First-principles data

We ran r2SCAN+rVV10 on ZrCp(NMe2)3 adsorbed on bare β-Ga2O3(010) (molecular adsorption, coverage 0.73 nm⁻²) (remark: the surface is metastable, as it has a lower form; a bond of the surface opens) and found that its shortest bond from adsorbate Zr to surface O is 2.18 Å, its shortest bond from adsorbate N to surface Ga is 1.89 Å, its largest change in Zr-N bond length on adsorption is 0.361 Å, its largest change in Zr-C bond length on adsorption is 0.081 Å and its largest change in C-N bond length on adsorption is 0.046 Å.